Simulation summary

monoclinic HfO2 in P21/c, N on O's site, on the O site with 3 Hf neighbours at a mean 2.08 Å, net spin 1 μB at charge +6 and 0 μB at charge +5, in a metastable form at charge +5; HSE (remark: it has rearranged away from the named sites; an unsure charge correction; the host also self-traps holes; such energies were too low in their lab check); optical ionization energy (vertical) for hole detrapping from charge +6: 2.28 eV